First-principles data

According to MS-PBEl, triclinic Sn2Ba7Li2P12O40 (space group P-1) has a hole eff. mass (directional harmonic avg.) of 4.719 m0. At the rVV10 level, monoclinic C10H8P3O6V (space group C2) (remark: doubtful) shows a hole eff. mass (directional harmonic avg.) of 5.775 m0. At the MGGAC level, monoclinic In2HfF8 (space group C2/m) shows a hole eff. mass (directional harmonic avg.) of 1.671 m0. According to r2SCAN meta-GGA, Cs3Rb2CuSbP (space group R3m) has a hole eff. mass (directional harmonic avg.) of 1.190 m0. According to MGGAC, monoclinic C2H4P4 (space group Cc) (remark: doubtful) has a hole eff. mass (directional harmonic avg.) of 1.522 m0. At the DFT (PBEsol) level, monoclinic Al3Ga2AsSb4 (space group Cm) (-1% strain applied along the [010] axis) shows a hole eff. mass (directional harmonic avg.) of 0.107 m0, an energy difference ΔE with respect to the unstrained lattice of 0.748 meV per atom and a uniaxial stress (tension positive) of -0.837 GPa. At the DFT (PBEsol) level, orthorhombic SnTi2PbO6 (space group Amm2) (-1% strain applied along the [100] axis) (remark: doubtful) shows a hole eff. mass (directional harmonic avg.) of 0.523 m0. At the PBEsol+D3(BJ) level, tetragonal AlKSe2 (space group I4/mcm) (-2.4% biaxial strain parallel to (001)) shows a hole eff. mass (directional harmonic avg.) of 0.715 m0, an energy difference ΔE with respect to the unstrained lattice of 7.139 meV per atom and an average in-plane stress (σxx + σyy)/2 (tensile > 0) of -1.914 GPa. According to DFT (PBEsol), orthorhombic Ti4Sr3BaO12 (space group Amm2) (remark: doubtful) has a hole eff. mass (directional harmonic avg.) of 1.165 m0. At the WC level, 2H delafossite AgInO2 (remark: doubtful: the gap is so narrow that the bands may be inverted) shows a hole eff. mass (directional harmonic avg.) of 1.205 m0. According to WC, orthorhombic Pb2MgSeTe2 (space group Immm) has a hole eff. mass (directional harmonic avg.) of 0.197 m0. According to optB88-vdW, triclinic C26H26S2 (space group P-1) (P = 3 GPa) (remark: doubtful) has a hole eff. mass (directional harmonic avg.) of 1.288 m0. According to optB88-vdW, orthorhombic CH4N2Se (space group P21212) (remark: doubtful) has a hole eff. mass (directional harmonic avg.) of 1.283 m0. According to MS-PBEl, Al8C2S7O (space group Cm) (remark: doubtful) has a hole eff. mass (directional harmonic avg.) of 1.248 m0. At the r2SCAN meta-GGA level, tetragonal AlInSrS4 (space group P4/nbm) (fixed SrGaAlS4 cell) shows a hole eff. mass (directional harmonic avg.) of 1.463 m0. According to r2SCAN meta-GGA, Cd6S2SeTe3 (space group Cm) (+2% biaxial strain in the (001) plane, other dimensions held) has a hole eff. mass (directional harmonic avg.) of 0.246 m0 and an average in-plane stress (σxx + σyy)/2 (tensile > 0) of 1.957 GPa.